{"compound": "InGa2", "space_group": "P-3m1", "method": "the learned potential PET-MAD, at its own relaxed structure and not DFT's", "equilibrium volume predicted by a machine-learned interatomic potential [Å³ per atom]": 22.22, "MLIP formation energy (MLIP-relaxed structures) [eV per atom]": 0.087, "ΔE_MLIP vs. competing phases (all phases MLIP-relaxed) [meV/atom]": 87}
{"compound": "Cu2RuTe3", "space_group": "Cm", "method": "the learned potential PET-MAD, at its own relaxed structure and not DFT's", "equilibrium volume predicted by a machine-learned interatomic potential [Å³ per atom]": 20.75, "MLIP formation energy (MLIP-relaxed structures) [eV per atom]": -0.180, "ΔE_MLIP vs. competing phases (all phases MLIP-relaxed) [meV/atom]": 53}
{"compound": "triclinic GeNb₂O₅", "space_group": "P1̄", "method": "the learned potential PET-MAD, at its own relaxed structure and not DFT's", "equilibrium volume predicted by a machine-learned interatomic potential [Å³ per atom]": 15.25, "MLIP formation energy (MLIP-relaxed structures) [eV per atom]": -2.414, "ΔE_MLIP vs. competing phases (all phases MLIP-relaxed) [meV/atom]": 106}
{"compound": "monoclinic AuGeN", "space_group": "P2₁/m", "method": "the learned potential PET-MAD, at its own relaxed structure and not DFT's", "equilibrium volume predicted by a machine-learned interatomic potential [Å³ per atom]": 15.15, "MLIP formation energy (MLIP-relaxed structures) [eV per atom]": -0.030, "ΔE_MLIP vs. competing phases (all phases MLIP-relaxed) [meV/atom]": 62}